First-principles data

| Formula | Symmetry | Theory | Energy of mixing from Ba2GeP2 and Ba2SnP2 in the P21/c structure [meV/atom] |
|---|---|---|---|
| Ba4 Ge1 P4 Sn1 | P2$_{1}$ | PBEsol | 6.892 |